At the GGA-PBEsol level, FeCu4S4 (space group I-42m) shows a K<sub>0</sub> of 95 GPa.